First-principles data

[PBEsol] ScIn4N5 in I-4m2: calculated bandgap energy = 0.21 eV
[EAM (force field)] AuTa in Pm3̄m, 1:1 superlattice (remark: doubtful: the cell is unstable against strain in DFT): bulk modulus B_0 = 192 GPa
[MS1] Rb2TiBrCl5 in I4mm: V/N = 30.3 Å³ per atom
[r²SCAN] Ta₂CSn in R3̄m: E_f = -0.36 eV/atom